Relaxed structures from a DFT study of interstitial O near the interface of monoclinic HfO2(001) on amorphous SiO2

They can include metastable forms and reference structures, such as a clean host or a free molecule. Learned potentials proposed many of the starting structures, and made any amorphous part.

A periodic cell (Hf50O179Si39, charge +1, net moment 1 μB), relaxed in r2SCAN:
268
Lattice="11.4649 0 0 0.1224 11.5557 0 0 0 26.6217" pbc="T T T"
O 0.517 4.08 0.035
O 10.466 1.842 0.083
O 2.87 8.641 0.077
O 7.921 8.861 0.113
O 3.423 11.313 0.081
O 1.169 6.725 0.203
O 6.093 4.158 0.281
O 2.75 2.288 0.494
O 0.573 9.303 0.495
O 7.431 0.262 0.605
O 9.639 5.283 0.554
O 5.459 7.007 0.732
Hf 5.657 11.412 0.661
Hf 3.548 6.78 0.913
Hf 9.977 9.023 0.959
Hf 0.753 2.236 1.202
Hf 7.71 4.507 1.205
Hf 9.099 0.802 1.382
Hf 4.681 3.19 1.364
Hf 2.383 10.096 1.534
Hf 0.116 5.583 1.573
O 3.574 4.907 1.739
Hf 6.805 8.002 1.666
O 1.162 0.314 1.763
O 8.272 2.705 1.786
O 5.819 9.734 1.872
O 10.615 7.361 1.993
O 5.444 1.454 2.351
O 7.726 6.171 2.447
O 10.102 10.701 2.385
O 0.888 3.772 2.532
O 3.264 8.352 2.555
O 10.785 1.755 2.726
O 8.593 8.679 2.709
O 6.264 4.036 2.803
O 1.639 6.274 2.836
O 3.823 10.97 2.774
O 3.511 2.857 3.218
O 10.315 5.128 3.239
O 8.114 0.573 3.27
O 1.219 9.739 3.262
O 5.864 7.588 3.484
Hf 0.187 0.006 3.633
Hf 7.112 2.306 3.661
Hf 2.596 4.625 3.684
Hf 9.472 6.977 3.689
Hf 4.806 9.355 3.731
Hf 3.945 1.059 4.011
Hf 10.832 3.361 4.137
Hf 1.747 7.938 4.114
Hf 8.639 10.314 4.074
Hf 6.292 5.696 4.15
O 1.906 0.796 4.399
O 6.626 10.044 4.443
O 8.826 3.049 4.492
O 4.295 5.4 4.467
O 11.2 7.571 4.556
O 5.836 1.323 5.024
O 10.519 10.555 5.034
O 1.282 3.642 5.096
O 8.194 5.936 5.104
O 3.62 8.254 5.15
O 11.119 1.476 5.329
O 4.343 10.729 5.342
O 6.567 3.789 5.374
O 2.038 6.082 5.425
O 8.915 8.397 5.351
O 3.563 2.052 5.895
O 1.337 8.981 5.919
O 8.253 11.311 5.918
O 10.473 4.385 5.96
O 5.93 6.598 6.042
Hf 1.563 1.743 6.269
Hf 8.451 4.066 6.323
Hf 10.819 8.641 6.311
Hf 6.252 10.973 6.277
Hf 3.905 6.361 6.366
Hf 9.874 0.437 6.688
Hf 5.284 2.756 6.697
Hf 3.081 9.659 6.727
Hf 0.755 5.057 6.767
Hf 7.673 7.358 6.759
O 2.102 11.451 7.032
O 8.938 2.253 7.129
O 4.326 4.535 7.135
O 6.689 9.135 7.092
O 11.3 6.862 7.216
O 10.851 10.299 7.63
O 6.182 1.06 7.652
O 1.622 3.356 7.716
O 8.548 5.661 7.758
O 3.974 7.963 7.757
O 0.063 1.311 7.95
O 4.754 10.527 7.927
O 6.975 3.636 7.988
O 9.331 8.213 7.993
O 2.414 5.92 8.062
O 8.798 0.11 8.519
O 4.238 2.431 8.533
O 1.986 9.308 8.519
O 11.121 4.711 8.63
O 6.631 7.039 8.664
Hf 7.876 1.893 8.892
Hf 5.635 8.813 8.922
Hf 1.06 11.127 8.858
Hf 3.275 4.2 8.969
Hf 10.222 6.524 8.997
Hf 4.684 0.602 9.271
Hf 9.363 9.859 9.315
Hf 0.114 2.896 9.376
Hf 7.04 5.211 9.402
Hf 2.46 7.561 9.437
O 2.682 0.259 9.656
O 7.38 9.508 9.73
O 5.037 4.896 9.848
O 9.586 2.49 9.885
O 0.491 7.107 9.929
O 6.577 0.839 10.249
O 11.239 10.126 10.186
O 1.959 3.207 10.331
O 8.917 5.452 10.41
O 4.382 7.729 10.38
O 0.431 0.998 10.532
O 7.297 3.322 10.548
O 5.125 10.222 10.507
O 9.649 7.959 10.641
O 2.769 5.58 10.69
O 4.3 1.62 11.062
O 2.082 8.8 11.145
O 8.954 10.937 11.133
O 11.203 3.849 11.328
O 6.651 6.15 11.45
Hf 2.296 1.197 11.515
Hf 9.155 3.65 11.619
Hf 4.658 5.907 11.627
Hf 7.053 10.426 11.599
Hf 0.115 8.262 11.709
Hf 6.112 2.175 11.793
Hf 10.737 11.541 11.819
Hf 3.844 9.455 11.895
Hf 8.437 7.048 12.041
Hf 1.516 4.585 12.063
O 3.015 11.131 12.338
O 7.508 8.709 12.406
O 5.002 3.849 12.506
O 1.39 6.836 12.666
O 11.018 9.85 12.697
O 9.636 1.667 12.792
O 2.551 2.867 12.811
O 7.209 0.638 12.869
O 3.982 7.704 13.004
O 0.701 0.663 13.126
O 7.602 3.044 13.056
O 9.057 5.114 13.061
O 10.341 7.177 13.095
O 5.456 10.477 13.075
O 3.262 5.39 13.301
Si 3.991 3.067 13.544
O 4.786 1.567 13.597
Si 8.244 1.671 13.645
O 11.449 5.006 13.554
Si 2.703 6.887 13.624
Si 5.04 0.015 14.237
O 0.913 4.371 14.241
Si 9.889 5.972 14.199
O 1.595 9.811 14.271
Si 0.855 11.296 14.448
O 8.529 6.864 14.685
O 10.805 11.057 15.034
O 3.829 3.448 15.063
O 2.299 7.407 15.106
O 3.934 10.996 15.071
O 8.205 1.652 15.266
O 6.151 0.209 15.379
Si 1.603 8.804 15.561
O 1.553 0.424 15.69
O 10.354 5.389 15.666
O 8.96 9.243 15.79
O 11.51 8.668 15.98
Si 8.411 7.735 16.052
Si 10.411 9.883 16.087
Si 6.888 1.361 16.227
Si 2.919 11.126 16.308
O 5.982 2.71 16.393
Si 4.586 3.552 16.479
O 6.885 7.749 16.515
O 4.77 5.137 16.716
O 2.438 9.611 16.703
Si 10.379 5.87 17.231
O 9.26 7.045 17.261
O 10.45 10.525 17.547
O 3.458 0.326 17.554
O 3.545 2.967 17.555
O 0.375 6.47 17.562
O 7.215 0.779 17.695
O 4.644 7.677 17.672
Si 6.139 8.303 17.837
O 6.376 9.89 17.835
Si 4.322 6.1 17.945
O 2.777 5.925 18.301
Si 3.12 1.67 18.408
O 10.113 4.736 18.385
Si 7.081 11.068 18.704
O 1.549 1.656 18.759
Si 1.345 6.377 18.853
Si 10.15 10.656 19.122
O 5.229 5.585 19.176
O 6.711 7.747 19.258
O 8.534 10.682 19.326
O 10.758 0.439 19.637
O 1.446 7.797 19.591
O 4.048 1.693 19.711
Si 10.822 4.437 19.852
O 0.736 5.286 19.876
O 10.827 9.409 19.905
O 6.005 11.337 19.876
Si 0.469 1.494 19.965
O 11.172 2.896 20.111
Si 6.259 6.428 20.081
O 7.535 5.516 20.4
Si 0.812 8.963 20.489
O 1.885 10.189 20.478
Si 4.903 0.759 20.707
O 9.9 4.872 21.107
O 1.297 1.044 21.303
O 5.947 1.693 21.499
O 5.474 6.783 21.463
Si 2.286 11.255 21.649
O 3.897 11.539 21.611
Si 8.407 5.028 21.669
O 5.25 4.162 21.951
O 0.615 8.494 22.031
O 7.786 3.607 22.212
Si 6.287 2.989 22.38
Si 5.036 5.659 22.543
O 8.33 6.187 22.82
O 3.536 5.791 23.062
O 1.783 10.593 23.065
Si 0.781 9.328 23.407
O 6.038 2.467 23.902
O 5.981 5.781 23.854
O 10.805 9.817 23.934
Si 7.351 6.574 24.068
O 10.099 0.694 24.309
O 1.657 4.735 24.338
O 7.054 8.135 24.301
O 11.237 2.972 24.393
Si 3.187 5.173 24.527
O 8.284 10.365 24.467
O 3.502 1.407 24.569
O 1.33 8.367 24.585
O 10.634 5.467 24.758
Si 9.806 10.748 24.777
Si 4.772 2.418 24.882
O 4.08 3.867 24.909
Si 0.298 4.357 25.048
Si 11.068 1.602 25.183
Si 7.256 9.412 25.291
O 8.07 6.002 25.42
O 1.096 1.048 25.658
O 3.45 6.222 25.673
O 5.929 10.216 25.696
Si 9.646 6.194 25.803
Si 2.729 1.077 25.959
O 10.103 7.707 26
Si 1.371 8.205 26.183
O 5.18 1.822 26.357
O 9.962 10.76 26.399

A periodic cell (Hf50O179Si39, charge +1, net moment 1 μB), relaxed in r2SCAN:
268
Lattice="11.4649 0 0 0.1224 11.5557 0 0 0 26.6217" pbc="T T T"
O 10.49 1.839 0.106
O 0.537 4.08 0.052
O 2.89 8.639 0.096
O 7.945 8.838 0.116
O 3.446 11.316 0.086
O 1.179 6.733 0.205
O 6.157 4.154 0.293
O 2.788 2.291 0.516
O 9.659 5.299 0.54
O 0.598 9.313 0.514
O 7.455 0.246 0.643
Hf 5.68 11.398 0.681
O 5.47 7 0.772
Hf 3.556 6.778 0.952
Hf 10.006 9.018 0.975
Hf 0.786 2.237 1.214
Hf 7.764 4.495 1.23
Hf 9.132 0.787 1.402
Hf 4.734 3.189 1.373
Hf 2.416 10.101 1.545
Hf 0.147 5.586 1.579
O 3.618 4.893 1.75
Hf 6.839 7.987 1.677
O 1.195 0.314 1.775
O 8.312 2.69 1.805
O 5.865 9.723 1.891
O 10.648 7.36 2.008
O 5.491 1.455 2.37
O 10.146 10.694 2.412
O 0.93 3.776 2.543
O 7.769 6.166 2.467
O 3.307 8.363 2.574
O 10.826 1.756 2.741
O 8.629 8.676 2.729
O 6.308 4.033 2.816
O 1.698 6.282 2.818
O 3.877 10.976 2.767
O 3.565 2.857 3.237
O 10.358 5.127 3.249
O 8.168 0.568 3.307
O 1.264 9.742 3.279
O 5.915 7.589 3.509
Hf 0.225 0.006 3.646
Hf 7.16 2.304 3.677
Hf 2.643 4.623 3.686
Hf 9.514 6.975 3.709
Hf 4.854 9.353 3.738
Hf 4.002 1.056 4.018
Hf 10.88 3.358 4.148
Hf 1.792 7.939 4.124
Hf 8.689 10.303 4.099
Hf 6.342 5.692 4.165
O 1.958 0.794 4.401
O 8.873 3.066 4.492
O 4.341 5.408 4.471
O 6.674 10.045 4.454
O 11.248 7.566 4.57
O 5.893 1.314 5.046
O 1.332 3.641 5.102
O 8.244 5.929 5.126
O 10.572 10.548 5.061
O 3.671 8.249 5.166
O 11.164 1.466 5.335
O 4.388 10.726 5.343
O 6.614 3.785 5.374
O 2.083 6.087 5.415
O 8.968 8.388 5.38
O 3.622 2.044 5.909
O 1.389 8.974 5.931
O 10.525 4.366 5.988
O 8.307 11.267 5.964
O 5.984 6.588 6.065
Hf 1.62 1.733 6.256
Hf 8.498 4.051 6.337
Hf 10.874 8.637 6.334
Hf 6.3 10.957 6.284
Hf 3.955 6.376 6.364
Hf 9.925 0.426 6.711
Hf 5.342 2.759 6.701
Hf 3.133 9.659 6.741
Hf 0.804 5.082 6.767
Hf 7.726 7.347 6.784
O 2.157 11.445 7.035
O 8.925 2.201 7.086
O 4.394 4.542 7.124
O 6.724 9.116 7.091
O 11.341 6.865 7.236
O 6.25 1.05 7.675
O 1.719 3.373 7.702
O 10.914 10.284 7.669
O 8.615 5.652 7.784
O 4.038 7.966 7.781
O 0.146 1.323 7.935
O 4.808 10.536 7.93
O 7.025 3.642 7.981
O 2.48 5.94 8.042
O 9.382 8.205 8.04
O 2.042 9.31 8.525
O 8.905 0.111 8.585
O 4.331 2.445 8.553
O 11.223 4.732 8.646
O 6.712 7.056 8.705
Hf 7.849 1.831 8.88
Hf 5.707 8.822 8.94
Hf 1.107 11.112 8.869
Hf 3.398 4.244 8.964
Hf 10.261 6.528 9.051
Hf 4.719 0.598 9.29
Hf 0.359 2.927 9.308
Hf 7.131 5.209 9.423
Hf 9.432 9.816 9.38
Hf 2.547 7.56 9.453
O 9.681 2.703 9.585
O 2.724 0.268 9.664
O 7.427 9.602 9.702
O 5.129 4.931 9.857
O 0.55 7.142 9.939
O 6.603 0.819 10.275
O 2.122 3.199 10.303
O 11.318 10.163 10.257
O 8.996 5.429 10.424
O 4.461 7.742 10.412
O 0.487 1.08 10.51
O 7.328 3.336 10.517
O 5.153 10.232 10.511
O 2.859 5.615 10.635
O 9.319 1.762 10.66
O 9.726 7.952 10.727
O 4.355 1.606 11.09
O 2.137 8.855 11.127
O 11.279 3.792 11.261
O 9.038 10.791 11.262
Hf 2.368 1.189 11.525
Hf 9.228 3.731 11.6
Hf 4.739 5.919 11.648
O 6.745 6.083 11.552
Hf 7.062 10.462 11.619
Hf 0.167 8.265 11.675
Hf 10.584 0.231 11.796
Hf 6.183 2.205 11.806
Hf 3.901 9.448 11.913
Hf 1.579 4.582 12.031
O 7.431 8.711 12.318
Hf 8.424 7.048 12.381
O 3.059 11.126 12.358
O 5.029 3.834 12.514
O 1.48 6.866 12.52
O 10.73 9.897 12.699
O 2.546 2.865 12.842
O 7.228 0.671 12.901
O 7.703 3.048 13.032
O 4.013 7.697 13.026
O 0.705 0.569 13.077
O 9.726 1.524 13.143
O 9.372 4.987 13.116
O 5.483 10.489 13.092
O 10.528 7.118 13.164
O 3.285 5.377 13.266
O 4.779 1.567 13.627
Si 4.002 3.068 13.555
O 0.486 4.801 13.641
Si 2.708 6.866 13.575
Si 8.252 1.682 13.746
Si 10.623 5.637 13.954
O 1.407 9.742 14.149
Si 5.016 0.013 14.253
O 8.104 6.979 14.354
Si 0.774 11.27 14.441
O 2.209 7.371 15.032
O 3.888 10.93 15.022
O 3.841 3.496 15.057
O 10.748 11.023 15.052
O 6.075 0.208 15.44
O 8.092 1.706 15.356
Si 1.481 8.749 15.478
O 1.52 0.388 15.632
O 10.455 5.462 15.551
O 8.858 9.186 15.6
Si 8.189 7.696 15.781
O 11.405 8.612 15.911
Si 10.28 9.797 16.026
Si 6.795 1.361 16.307
Si 2.874 11.076 16.256
O 6.712 7.822 16.399
O 5.884 2.695 16.502
Si 4.506 3.557 16.517
O 2.332 9.572 16.592
O 4.708 5.13 16.793
O 9.015 6.939 16.981
Si 10.256 5.912 17.095
O 3.395 0.279 17.507
O 3.397 2.94 17.507
O 10.25 10.366 17.517
O 0.134 6.647 17.619
O 4.525 7.695 17.655
O 7.135 0.757 17.763
Si 6.038 8.294 17.777
Si 4.162 6.134 17.946
O 6.267 9.882 17.859
O 2.585 5.974 18.128
O 10.013 4.726 18.214
Si 3.024 1.625 18.355
O 1.456 1.568 18.695
Si 6.983 11.031 18.748
Si 1.194 6.398 18.808
Si 10.033 10.564 19.098
O 6.63 7.679 19.169
O 4.95 5.656 19.272
O 8.429 10.615 19.369
O 10.661 0.363 19.538
O 3.965 1.667 19.646
Si 10.702 4.396 19.682
O 0.634 5.213 19.749
O 1.388 7.743 19.66
Si 0.342 1.447 19.872
O 11.023 2.845 19.938
O 10.745 9.348 19.903
O 5.911 11.307 19.923
Si 6.128 6.426 20.06
O 7.373 5.451 20.324
Si 0.731 8.933 20.508
O 1.786 10.174 20.472
Si 4.796 0.764 20.692
O 9.784 4.849 20.935
O 1.146 1.038 21.242
O 5.82 1.724 21.477
O 5.468 6.829 21.495
O 3.646 0.024 21.594
Si 8.317 5.004 21.559
Si 2.164 11.274 21.619
O 5.214 4.198 21.985
O 7.74 3.581 22.143
O 0.546 8.491 22.059
Si 6.235 2.995 22.358
Si 5.032 5.702 22.573
O 8.292 6.173 22.708
O 3.54 5.831 23.115
O 1.688 10.63 23.052
Si 0.738 9.335 23.423
O 6.051 2.455 23.885
O 5.995 5.82 23.871
Si 7.39 6.588 24.007
O 10.763 9.789 23.978
O 10.128 0.691 24.331
O 7.119 8.154 24.267
O 11.227 2.982 24.414
O 1.712 4.667 24.365
O 8.27 10.414 24.51
O 3.526 1.423 24.585
Si 3.221 5.166 24.565
O 1.345 8.401 24.597
O 10.711 5.501 24.76
Si 9.8 10.761 24.812
Si 4.808 2.418 24.894
O 4.144 3.88 24.943
Si 0.331 4.354 25.062
Si 11.086 1.609 25.204
O 8.142 6.013 25.334
Si 7.272 9.404 25.3
O 1.123 1.074 25.678
O 3.456 6.212 25.718
O 5.938 10.186 25.728
Si 9.69 6.21 25.785
Si 2.759 1.089 25.974
O 10.142 7.721 26.013
Si 1.389 8.216 26.193
O 5.222 1.816 26.366
O 9.972 10.77 26.433

A periodic cell (Hf50O179Si39, charge +1, net moment 1 μB), relaxed in r2SCAN:
268
Lattice="11.4649 0 0 0.1224 11.5557 0 0 0 26.6217" pbc="T T T"
O 0.536 4.079 0.049
O 10.489 1.837 0.1
O 2.888 8.642 0.105
O 7.941 8.835 0.108
O 3.449 11.317 0.094
O 1.185 6.731 0.214
O 6.151 4.157 0.294
O 2.788 2.292 0.52
O 9.653 5.295 0.531
O 0.595 9.312 0.528
O 7.454 0.244 0.638
Hf 5.681 11.397 0.678
O 5.466 6.999 0.77
Hf 3.553 6.777 0.951
Hf 10 9.017 0.973
Hf 0.784 2.235 1.211
Hf 7.762 4.493 1.227
Hf 9.132 0.786 1.399
Hf 4.731 3.189 1.378
Hf 0.142 5.583 1.577
Hf 2.417 10.101 1.557
Hf 6.833 7.99 1.671
O 1.196 0.312 1.778
O 8.308 2.687 1.8
O 3.612 4.893 1.751
O 5.856 9.724 1.89
O 10.641 7.356 2.001
O 5.486 1.453 2.371
O 10.146 10.693 2.412
O 0.927 3.775 2.539
O 7.764 6.168 2.457
O 3.304 8.358 2.582
O 10.822 1.754 2.732
O 8.624 8.678 2.72
O 6.305 4.031 2.815
O 1.688 6.283 2.824
O 3.872 10.974 2.783
O 3.565 2.859 3.244
O 10.349 5.126 3.238
O 8.164 0.567 3.301
O 1.272 9.746 3.3
O 5.915 7.59 3.507
Hf 0.225 0.009 3.648
Hf 7.155 2.3 3.673
Hf 2.636 4.624 3.686
Hf 9.511 6.978 3.699
Hf 4.853 9.353 3.746
Hf 3.994 1.058 4.026
Hf 10.873 3.357 4.138
Hf 1.794 7.934 4.135
Hf 8.686 10.304 4.095
Hf 6.337 5.691 4.157
O 1.954 0.803 4.404
O 8.867 3.062 4.485
O 4.338 5.406 4.468
O 6.67 10.051 4.454
O 11.244 7.583 4.559
O 5.889 1.313 5.046
O 1.327 3.636 5.099
O 8.237 5.932 5.109
O 10.573 10.548 5.061
O 3.674 8.25 5.174
O 11.16 1.47 5.325
O 6.612 3.784 5.38
O 2.083 6.082 5.413
O 8.958 8.391 5.365
O 4.384 10.722 5.361
O 3.62 2.035 5.926
O 10.515 4.379 5.958
O 1.397 8.949 5.975
O 8.307 11.274 5.956
O 5.979 6.583 6.06
Hf 1.61 1.745 6.265
Hf 8.496 4.065 6.325
Hf 10.866 8.639 6.329
Hf 6.302 10.968 6.292
Hf 3.954 6.362 6.361
Hf 9.929 0.427 6.704
Hf 5.35 2.746 6.708
Hf 0.789 5.069 6.761
Hf 7.72 7.353 6.767
Hf 3.145 9.657 6.753
O 2.138 11.431 7.026
O 8.957 2.227 7.091
O 4.383 4.529 7.129
O 6.715 9.118 7.091
O 11.329 6.865 7.21
O 6.249 1.049 7.675
O 1.687 3.367 7.707
O 10.92 10.284 7.671
O 8.591 5.666 7.755
O 4.03 7.95 7.782
O 0.125 1.321 7.922
O 4.809 10.532 7.944
O 7.037 3.642 7.992
O 2.47 5.925 8.038
O 9.371 8.214 8.015
O 8.9 0.122 8.559
O 4.343 2.448 8.566
O 11.192 4.738 8.598
O 2.095 9.331 8.622
O 6.689 7.054 8.698
Hf 7.949 1.898 8.895
Hf 5.696 8.82 8.936
Hf 1.122 11.148 8.853
Hf 3.356 4.199 8.951
Hf 10.26 6.536 9.035
Hf 4.761 0.607 9.292
Hf 0.198 2.924 9.34
Hf 9.413 9.835 9.345
Hf 7.114 5.22 9.406
Hf 2.52 7.511 9.428
O 2.755 0.313 9.611
O 7.425 9.594 9.691
O 9.662 2.582 9.772
O 5.105 4.916 9.865
O 0.541 7.138 9.903
O 11.334 10.1 10.238
O 6.66 0.857 10.29
O 2.075 3.152 10.296
O 8.963 5.466 10.379
O 4.441 7.75 10.433
O 0.504 0.992 10.495
O 5.19 10.239 10.522
O 7.341 3.332 10.554
O 2.833 5.601 10.637
O 9.674 7.966 10.708
O 4.378 1.582 11.114
O 11.306 3.978 11.206
O 2.128 8.713 11.241
O 9.021 10.921 11.157
Hf 2.354 1.18 11.494
Hf 9.235 3.731 11.538
Hf 4.74 5.907 11.647
O 6.728 6.091 11.55
Hf 7.111 10.497 11.59
Hf 11.511 8.289 11.71
Hf 6.191 2.208 11.825
Hf 10.833 11.476 11.792
Hf 1.624 4.539 11.975
Hf 4.006 9.43 11.952
O 9.86 1.813 12.199
O 2.999 11.029 12.213
O 7.46 8.75 12.323
Hf 8.397 7.052 12.364
O 5.022 3.828 12.545
O 1.548 7.08 12.574
O 2.552 2.849 12.83
O 10.988 9.813 12.779
O 7.237 0.685 12.965
O 0.747 0.601 13.121
O 7.712 3.059 13.081
O 9.429 4.945 13.095
O 4.114 7.69 13.079
O 5.485 10.512 13.098
O 3.275 5.41 13.248
O 10.482 7.119 13.154
O 9.745 1.429 13.615
Si 3.994 3.045 13.572
O 0.601 5.009 13.599
Si 2.791 6.907 13.649
O 4.787 1.56 13.66
Si 8.134 1.725 13.89
Si 10.632 5.65 13.933
Si 5.041 0.013 14.291
O 8.063 6.931 14.33
O 1.607 9.8 14.288
Si 0.841 11.268 14.475
O 3.911 10.946 15.048
O 3.77 3.477 15.066
O 2.327 7.394 15.115
O 10.835 11.005 15.141
O 6.099 0.196 15.482
O 7.996 1.798 15.489
O 10.479 5.415 15.525
O 8.964 9.1 15.521
Si 1.601 8.787 15.567
O 1.563 0.438 15.677
Si 8.206 7.666 15.748
O 11.517 8.597 15.957
Si 10.348 9.74 16.036
Si 2.906 11.116 16.297
Si 6.708 1.37 16.411
O 6.744 7.88 16.38
Si 4.407 3.572 16.54
O 5.757 2.671 16.574
O 2.41 9.614 16.718
O 4.651 5.146 16.759
O 8.994 6.865 16.942
Si 10.248 5.857 17.072
O 3.466 0.355 17.51
O 10.172 10.243 17.545
O 3.296 3.009 17.557
O 0.103 6.609 17.621
O 4.542 7.7 17.629
Si 6.052 8.301 17.765
O 7.061 0.777 17.859
Si 4.148 6.153 17.931
O 6.245 9.889 17.888
O 2.572 6.014 18.134
O 10.004 4.67 18.188
Si 3.01 1.655 18.385
O 1.447 1.514 18.72
Si 1.165 6.379 18.81
Si 6.939 11.021 18.812
O 6.644 7.662 19.146
Si 9.989 10.521 19.115
O 4.95 5.651 19.239
O 8.39 10.609 19.416
O 10.633 0.329 19.497
O 3.959 1.704 19.673
Si 10.689 4.358 19.663
O 0.63 5.163 19.726
O 1.325 7.718 19.677
Si 0.305 1.405 19.87
O 10.992 2.806 19.929
Si 6.127 6.414 20.037
O 10.697 9.332 19.962
O 5.854 11.275 19.977
O 7.364 5.431 20.309
Si 0.692 8.909 20.536
O 1.754 10.146 20.492
Si 4.759 0.771 20.72
O 9.776 4.834 20.912
O 1.078 1.004 21.258
O 5.802 1.712 21.503
Si 8.312 4.993 21.543
O 5.461 6.82 21.468
O 3.594 0.041 21.607
Si 2.12 11.257 21.632
O 5.211 4.195 21.983
O 7.735 3.574 22.136
O 0.531 8.461 22.086
Si 6.231 2.993 22.364
Si 5.029 5.703 22.56
O 8.29 6.168 22.686
O 3.54 5.834 23.109
O 1.662 10.615 23.069
Si 0.719 9.317 23.441
O 6.056 2.467 23.897
O 5.996 5.831 23.854
Si 7.395 6.592 23.988
O 10.742 9.771 23.989
O 10.136 0.685 24.326
O 7.128 8.16 24.251
O 11.236 2.979 24.41
O 1.712 4.674 24.362
O 8.26 10.429 24.513
O 3.53 1.425 24.589
Si 3.221 5.172 24.561
O 1.335 8.392 24.613
O 10.712 5.498 24.756
Si 9.793 10.762 24.813
Si 4.809 2.424 24.899
O 4.141 3.885 24.941
Si 0.333 4.352 25.058
Si 11.091 1.606 25.2
O 8.144 6.015 25.315
Si 7.267 9.405 25.293
O 1.127 1.072 25.681
O 3.457 6.218 25.715
O 5.931 10.18 25.725
Si 9.688 6.208 25.777
Si 2.762 1.088 25.979
O 10.144 7.717 26.014
Si 1.387 8.216 26.208
O 5.221 1.819 26.371
O 9.968 10.771 26.435
